Simulation summary

amorphous ternary oxide containing indium and gallium in a mole ratio of 2 to 1, O atom (bonded to 2 In and 2 Ga; 3.80 Å from the defect) at interstitial H (charge -1; as a hydroxyl; nearest metals Ga at 2.3 Å, In at 2.6 Å, Ga at 2.7 Å, In at 3.0 Å and Ga at 3.5 Å) by HSE06 on r²SCAN geometries (remark: such values missed their lab check; a learned potential made the glass; it may ionize in a larger cell; metals trap two of the electrons, and in HSE06 such forms are almost never as stable as charge +1; includes a lasting rearrangement of the glass) → nuclear quadrupole coupling constant C_Q of ¹⁷O -2.13 MHz
amorphous InGaZnO4 (cooled at 270 K/ps), O atom (bonded to 2 In, 1 Ga and 1 Zn at 1.85 to 2.27 Å), defect-free, quenched sample 3 by r²SCAN (remark: such values missed their lab check; a learned potential made the glass) → nuclear quadrupole coupling constant C_Q of ¹⁷O -2.15 MHz, EFG asymmetry parameter η 0.07
amorphous oxide with a metal composition of In:Ga:Zn = 1:3:2, O atom (bonded to 2 Ga and 1 Zn; 2.58 Å from the defect) at an O vacancy (charge 0; the missing O was bonded to 2 Ga and 1 Zn; nearest metals Ga at 1.5 Å, Ga at 1.8 Å, Zn at 2.7 Å, Ga at 3.4 Å and Zn at 3.5 Å) by HSE06 on r²SCAN geometries (remark: such values missed their lab check; a learned potential made the glass) → nuclear quadrupole coupling constant C_Q of ¹⁷O 4.93 MHz
amorphous oxide with a metal composition of In:Ga:Zn = 2:1:2, O atom (bonded to 2 In and 2 Zn; 2.80 Å from the defect) (the lower in coupling of 2 such) at an O vacancy (charge +2; the missing O was bonded to 1 Ga and 3 Zn; nearest metals Ga at 1.8 Å, Zn at 2.0 Å, Zn at 2.2 Å, Zn at 2.7 Å and In at 3.6 Å) by HSE06 on r²SCAN geometries (remark: such values missed their lab check; a learned potential made the glass) → nuclear quadrupole coupling constant C_Q of ¹⁷O 1.53 MHz
amorphous oxide with a metal composition of In:Ga:Zn = 3:1:1, O atom (bonded to 2 In and 1 Ga at 1.89 to 2.24 Å), defect-free quenched configuration #1 by r²SCAN with semicore states (remark: such values missed their lab check; a learned potential made the glass) → nuclear quadrupole coupling constant C_Q of ¹⁷O 3.92 MHz
amorphous oxide with a metal composition of In:Ga:Zn = 4:2:3, O atom (bonded to 1 In and 2 Zn at 1.91 to 2.13 Å), defect-free quenched configuration #4 by HSE06 on r²SCAN geometries (remark: such values missed their lab check; a learned potential made the glass) → nuclear quadrupole coupling constant C_Q of ¹⁷O 4.23 MHz
amorphous oxide with a metal composition of In:Ga:Zn = 1:1:2, O atom (bonded to 1 In and 3 Zn; 3.24 Å from the defect) at interstitial H (charge +1; as a hydroxyl; nearest metals Zn at 2.2 Å, Zn at 2.5 Å, Zn at 2.5 Å, In at 2.7 Å and Zn at 3.1 Å) by LAK on r²SCAN geometries (remark: such values missed their lab check; a learned potential made the glass) → nuclear quadrupole coupling constant C_Q of ¹⁷O 0.86 MHz
amorphous In-Ga-Zn oxide (In:Ga:Zn = 10:1:1), O atom (bonded to 3 In; to 3 In and 1 Zn without the defect; 1.62 Å from the defect) at an O vacancy (charge +2; the missing O was bonded to 3 In; nearest metals In at 2.3 Å, In at 2.3 Å, In at 2.5 Å, In at 3.1 Å and In at 3.2 Å) by LAK on r²SCAN geometries (remark: such values missed their lab check; a learned potential made the glass; the sign means little, as η is near 1) → nuclear quadrupole coupling constant C_Q of ¹⁷O 3.70 MHz
amorphous oxide with a metal composition of In:Ga:Zn = 2:2:1, O atom (bonded to 1 In, 2 Ga and 1 Zn; to 2 In and 2 Ga without the defect; 3.42 Å from the defect) at interstitial H (charge +1; as a hydroxyl; nearest metals Zn at 2.4 Å, Zn at 2.6 Å, In at 2.7 Å, In at 2.7 Å and In at 2.8 Å) by r²SCAN (remark: such values missed their lab check; a learned potential made the glass) → nuclear quadrupole coupling constant C_Q of ¹⁷O 4.37 MHz, EFG asymmetry parameter η 0.18
amorphous oxide with a metal composition of In:Ga:Zn = 2:1:1, O atom (bonded to 1 In, 1 Ga and 1 Zn; 3.24 Å from the defect) at an O vacancy (charge +2; the missing O was bonded to 1 In and 2 Ga; nearest metals Ga at 2.3 Å, In at 2.5 Å, Ga at 2.6 Å, In at 3.1 Å and In at 3.6 Å) by HSE06 on r²SCAN geometries (remark: such values missed their lab check; a learned potential made the glass) → nuclear quadrupole coupling constant C_Q of ¹⁷O 4.96 MHz
amorphous In-Ga-Zn oxide (In:Ga:Zn = 1:2:1), O atom (bonded to 1 In, 1 Ga and 1 Zn; 3.69 Å from the defect) at interstitial H (charge -1; as H on metal; nearest metals Zn at 1.7 Å, In at 2.0 Å, In at 2.6 Å, Zn at 3.0 Å and Ga at 3.1 Å) by LAK on r²SCAN geometries (remark: such values missed their lab check; a learned potential made the glass; usually not the lowest form at this charge) → nuclear quadrupole coupling constant C_Q of ¹⁷O 4.53 MHz
amorphous Ga2O3, O atom (bonded to 3 Ga at 1.80 to 2.04 Å), defect-free, quenched sample 3 by LAK on r²SCAN geometries (remark: such values missed their lab check; a learned potential made the glass) → nuclear quadrupole coupling constant C_Q of ¹⁷O 5.20 MHz